We ran PBEsol ΔSCF on r2SCAN+rVV10 geometries on a B atom (bonded to 3 Cl, and to O of the surface) of intact adsorbed BCl3 on TiN(111) with a complete O monolayer at the would-be N positions and 1/3 ML of H bound to O (surface coverage 1.08 nm⁻²) (remark: its lab check passed, but had no case like this; an idealized termination) and found that its B 1s XPS peak position on a Fermi-referenced binding-energy scale calibrated with one measured line is 193.05 eV.
When the Ga vacancy (V_Ga) in monoclinic gallium sesquioxide (Ga site surrounded by 4 O atoms averaging 1.84 Å away, m_tot(q = 0) = 1 μB, m_tot(q = -1) = 2 μB, q = 0 not in its ground-state configuration) is calculated with DD-r2SCAN (remark: one charge is never the lowest (negative U); may be a broken-symmetry spin state; the host also self-traps holes; such values missed their lab check), the vertical emission energy for recombination of a valence band hole with the defect in charge state -1 is 0.63 eV and the vertical optical transition energy for hole ionization at q = 0 is 3.48 eV.
When a Zn atom (bonded to 4 O at 1.95 to 2.02 Å) in amorphous In-Ga-Zn-O (In:Ga:Zn = 2:2:1) (quenched sample no. 7, free of defects) is calculated with HSE06 on r2SCAN geometries (remark: such values missed their lab check; a learned potential made the glass), the ⁶⁷Zn quadrupole coupling constant (C_Q) is -11.6 MHz.
We ran r²SCAN on yttrium–cerium co-doped tetragonal Hf0.5Zr0.5O2 (P42/nmc), on 6.25% and 3.12% of cation sites respectively, with 1.56% of O sites vacant as compensation (fully relaxed, single Zr15Hf14Y2CeO63 SQS) (remark: the same calculation in r2SCAN+rVV10 missed its lab check; the tetragonal cell is distorted, and is tetragonal only on average) and found that its mean static relative permittivity at constant strain is 50.3, its lowest eigenvalue of the clamped static dielectric tensor is 21.8, its intermediate principal low-frequency dielectric constant at constant strain, ionic plus electronic is 50.6 and its maximum principal static dielectric constant, strain-clamped is 78.5.